First-principles data

We ran r²SCAN-D4/SMD//B3LYP-D4 with 12 explicit outer waters on the acid–base equilibrium [Co(C3H4N2)(H2O)5]³⁺ ⇌ H⁺ + [Co(C3H3N2)(H2O)5]²⁺ in aqueous medium (ligand, in any protonation state: imidazole) (remark: the same calculation in ωB97M-V/SMD missed its lab check; the method's mean absolute error on like measurements is 2.6 log units; a ligand is largely a radical, so the oxidation state is only formal; a species may have a lower form) and found that its pK_a at 25 °C is -3.6.